crystal & symmetry & system & method & result \\
\hline
Zr$_{4}$TaN$_{4}$ (0 0 1) surface & I4/m, #87 & slab thickness = 4.6 Å & optPBE-vdW & mean density of states in a window of roughly ±0.2 eV centred on E$_{F}$ 0.513 states/eV per atom \\
Ir$_{2}$RhCo$_{3}$ (11$\bar{2}$0) surface & P3m1, #156 & slab thickness = 7.9 Å & DFT-PBEsol & E$_{surf}$ 2.8 J/m² \\